Simulation summary

According to DFT-r2SCAN, TiVCo$_{4}$ (F$\bar{4}$3m, #216) has a net magnetic moment μ of 1.19 μB per atom.
At the PET-OMat-S (machine-learned potential) level, TiTa$_{2}$RhAl$_{8}$ (Pmm2, #25) (remark: without LO-TO splitting) shows a maximum zone-center phonon frequency (no LO-TO splitting) of 359 cm⁻¹.
According to r2SCAN+SOC, RuCo2Ir2ZnGa2 (P4mm) has an electronic DOS in a window of about ±0.2 eV centered on the Fermi energy of 0.364 states/eV per atom, a maximum local spin moment of 1.679 μ_B and a largest magnitude of the atomic orbital moment μ$_{L}$ of 0.045 μ_B.
At the DFT-HSE06 level, ordered In$_{0.625}$Al$_{0.125}$Ga$_{0.25}$P$_{0.125}$As$_{0.875}$ (Pm, #6) ((100) biaxial strain, ε = -4.5%) shows a calculated band gap of 0.83 eV.